Simulation summary

compound; symmetry; case; method; remark; result
diamond cubic elemental silicon; Fd3̄m; interstitial manganese atom, charge +2, spin 5/2, about Td symmetry, nucleus: Mn with 10 Si at 2.48 to 2.77 Å, part of the defect and with the most spin; DD-PBE0 on HSE06 geometries; -; spin-up minus spin-down electron count in the atom's Voronoi cell 3.812 electrons
4H-carborundum; -; defect pair of a titanium dopant on a silicon site and a silicon vacancy, 4H polytype, charge -3, spin 1/2, on the hexagonal site of Si and the quasi-cubic site of Si, about C1 symmetry, nucleus: C with 3 Si at 1.80 to 1.82 Å, 3.37 Å from the atom with the most spin; HSE06; -; "spin-up minus spin-down electron count in the atom's Voronoi cell 0.057 electrons; integrated s spin density inside the atomic PAW sphere 0.003 electrons; site-projected net spin of p character (PAW sphere) 0.031 electrons"
β-trisilicon tetranitride; -; defect pair of a phosphorus dopant on a silicon site and a nitrogen vacancy, charge -1, spin 1/2, on the N site with 3 Si at a mean 1.74 Å, about C1 symmetry, nucleus: Si with 4 N at 1.73 to 1.74 Å, 3.14 Å from the atom with the most spin; HSE06; this charge is never the stable one; "spin-up minus spin-down electron count in the atom's Voronoi cell 0.009 electrons; integrated s spin density inside the atomic PAW sphere 0.004 electrons; site-projected net spin of p character (PAW sphere) 0.005 electrons"
baddeleyite-type hafnium(IV) oxide; -; aluminum dopant on a hafnium site, charge 0, spin 1/2, about C1 symmetry, nucleus: Hf with 7 O at 2.04 to 2.29 Å, 2.29 Å from the atom with the most spin; PBEsol on HSE06 geometries; a lower, rearranged state exists; spin-up minus spin-down electron count in the atom's Voronoi cell -0.010 electrons
wurtzite GaN; P63mc; Co on Ga's site, charge -1, spin 3/2, about C3v symmetry, nucleus: Co with 4 N at 2.02 to 2.03 Å, part of the defect and with the most spin; PBEsol on HSE06 geometries; -; spin-up minus spin-down electron count in the atom's Voronoi cell 2.408 electrons
low quartz (silicon(IV) oxide); -; defect pair of a carbon dopant on a silicon site and a fluorine dopant on an oxygen site, charge 0, spin 1/2, about C1 symmetry, nucleus: Si with 4 O at 1.61 to 1.64 Å, 2.67 Å from the atom with the most spin; PBEsol on HSE06 geometries; -; spin-up minus spin-down electron count in the atom's Voronoi cell 0.006 electrons
anatase (titanium(IV) oxide); -; iron dopant on a titanium site, charge -2, spin 2, about D2d symmetry, nucleus: Ti with 6 O at 1.87 to 2.02 Å, 3.02 Å from the atom with the most spin, mean of 4 alike; HSE06; -; "spin-up minus spin-down electron count in the atom's Voronoi cell -0.001 electrons; integrated d spin density inside the atomic PAW sphere -0.002 electrons"